Task: estimate the rev-vdW-DF2 result for an ordered monolayer of the carboxylic acid C7H5F9O2 (R-COOH → RCOO* + ½ H2, R = 1H,1H,2H,2H-perfluorohexyl) on clean Cu(111) (packing density 3.04 molecules/nm², 1 per supercell) (remark: this kind of calculation missed its lab check; such changes were mostly too negative).
Answer: work-function modification Δϕ due to the coating 0.03 eV

Q: What does BEEF-vdW on rev-vdW-DF2 geometries give for an ordered monolayer of the phosphonic acid C10H6F17O3P (R-PO(OH)2 → RPO3H* + H*, R = 1H,1H,2H,2H-perfluorodecyl, H* on a surface anion) on bare monoclinic HfO$_{2}$(001) substrate (packing density 1.9 molecules/nm², 1 per supercell) (remark: this kind of calculation missed its lab check; such changes were mostly too negative; protons moved, so the layer isn't quite the equation's product; includes a rearrangement of the surface; the reference surface relaxed to a lower form)?
A: The change in work function after coating, taken as the vacuum-level step with band bending neglected is -0.75 eV.

Task: estimate the r2SCAN+rVV10 on rev-vdW-DF2 geometries result for an ordered monolayer of the silanetriol C18H40O3Si (O-H* + R-Si(OH)3 → O-Si(OH)2R* + H2O, R = octadecyl) on 4H-SiC(0001), with one OH on each top Si atom (packing density 3.49 molecules/nm², 2 per supercell) (remark: this kind of calculation missed its lab check; on the hexagonally stacked one of this polytype's two terraces; such changes were mostly too negative; the silanes aren't cross-linked; a proton has passed between the heads, so the equation gives their average form).
Answer: change in work function after coating, taken as the vacuum-level step with band bending neglected 0.61 eV

Task: estimate the BEEF-vdW on rev-vdW-DF2 geometries result for an ordered monolayer of the sulfonic acid C18H38O3S (R-SO3H → RSO3* + H*, R = octadecyl, H* on a surface anion) on bare monoclinic WO$_{3}$(001) substrate (packing density 3.69 molecules/nm², 2 per supercell) (remark: this kind of calculation missed its lab check; such changes were mostly too negative).
Answer: change in work function after coating, taken as the vacuum-level step with band bending neglected 0.09 eV

Q: What does rev-vdW-DF2 give for an ordered monolayer of the amine C6H7N (R-NH2 → RNH2*, R = phenyl) on bare (101) surface of anatase TiO$_{2}$ (packing density 3.45 molecules/nm², 2 per supercell) (remark: this kind of calculation missed its lab check; such changes were mostly too negative)?
A: The change in work function after coating, taken as the vacuum-level step with band bending neglected is -1.76 eV.

Task: estimate the BEEF-vdW on rev-vdW-DF2 geometries result for an ordered monolayer of the aminosilane C22H49NSi (O-H* + R-SiMe2(NMe2) → O-SiMe2R* + HNMe2, R = octadecyl) on hydroxylated α-quartz SiO$_{2}$(0001) (9.7 geminal silanols/nm²) (packing density 3.25 molecules/nm², 2 per supercell) (remark: this kind of calculation missed its lab check; such changes were mostly too negative).
Answer: change in work function after coating, taken as the vacuum-level step with band bending neglected -1.24 eV

Q: What does BEEF-vdW on rev-vdW-DF2 geometries give for an ordered monolayer of the carboxylic acid C12H24O2 (R-COOH → RCOO* + H*, R = undecyl, H* on a surface anion) on clean (0001) facet of α-phase Al$_{2}$O$_{3}$ (packing density 5.11 molecules/nm², 1 per supercell) (remark: this kind of calculation missed its lab check; such changes were mostly too negative)?
A: The change in work function after coating, taken as the vacuum-level step with band bending neglected is -0.26 eV.

Task: estimate the rev-vdW-DF2 result for an ordered monolayer of the thiol C10H5F17S (R-SH → RS* + ½ H2, R = 1H,1H,2H,2H-perfluorodecyl) on clean Ta(110) (packing density 3.72 molecules/nm², 2 per supercell) (remark: this kind of calculation missed its lab check; such changes were mostly too negative).
Answer: work-function modification Δϕ due to the coating -0.19 eV

Task: estimate the BEEF-vdW on rev-vdW-DF2 geometries result for an ordered monolayer of the sulfonic acid C8H18O3S (R-SO3H → RSO3* + ½ H2, R = octyl) on bare Ru(0001) (3.17 molecules per nm², 1 per cell) (remark: this kind of calculation missed its lab check; such changes were mostly too negative).
Answer: work-function modification Δϕ due to the coating -2.29 eV

Task: estimate the BEEF-vdW on rev-vdW-DF2 geometries result for an ordered monolayer of the phosphonic acid C12H24F3O3P (R-PO(OH)2 → RPO3H* + ½ H2, R = 12,12,12-trifluorododecyl) on clean W(110) (packing density 4.04 molecules/nm², 2 per supercell) (remark: this kind of calculation missed its lab check; such changes were mostly too negative).
Answer: work-function modification Δϕ due to the coating -1.70 eV

Q: What does r2SCAN+rVV10 on rev-vdW-DF2 geometries give for an ordered monolayer of the sulfonic acid C18H38O3S (R-SO3H → RSO3* + H*, R = octadecyl, H* on a surface anion) on bare monoclinic ZrO$_{2}$(-111) substrate (packing density 4.51 molecules/nm², 2 per supercell) (remark: this kind of calculation missed its lab check; such changes were mostly too negative)?
A: The change in work function after coating, taken as the vacuum-level step with band bending neglected is -0.31 eV.

Task: estimate the rev-vdW-DF2 result for an ordered monolayer of the phosphonic acid C8H19O3P (R-PO(OH)2 → RPO3* + H2, R = octyl) on bare TiN(100) surface (packing density 3.74 molecules/nm², 1 per supercell) (remark: this kind of calculation missed its lab check; such changes were mostly too negative).
Answer: work-function modification Δϕ due to the coating 0.66 eV

Task: estimate the BEEF-vdW on rev-vdW-DF2 geometries result for an ordered monolayer of the alcohol C12H26O (R-OH → RO* + ½ H2, R = dodecyl) on clean Mo(110) (packing density 4.09 molecules/nm², 2 per supercell) (remark: this kind of calculation missed its lab check; such changes were mostly too negative).
Answer: work-function modification Δϕ due to the coating -1.88 eV

Q: What does rev-vdW-DF2 give for an ordered monolayer of the phosphonic acid C4H11O3P (R-PO(OH)2 → RPO3H* + H*, R = butyl, H* on a surface anion) on bare Cu$_{2}$O(111) surface (packing density 3.23 molecules/nm², 1 per supercell) (remark: this kind of calculation missed its lab check; such changes were mostly too negative; a non-stoichiometric surface may be more stable; includes a rearrangement of the surface)?
A: The change in work function after coating, taken as the vacuum-level step with band bending neglected is -0.90 eV.